With r2SCAN+rVV10, we obtain for trigonal S2Sn (P-3m1, #164) (1T polytype, in tension along [2-1-10], other stresses relaxed) (remark: on a k-mesh that may miss the band edges; past the first instability in r2SCAN+rVV10) a computed Eg at 17.5% strain in tension of 0.24 eV, a computed Eg at 20% strain in tension of 0.16 eV, a computed Eg at 22.5% strain in tension of 0.09 eV, a computed Eg at 25% strain in tension of 0.06 eV, a computed Eg at 27.5% strain in tension of 0.05 eV and a computed Eg at 30% strain in tension of 0.06 eV.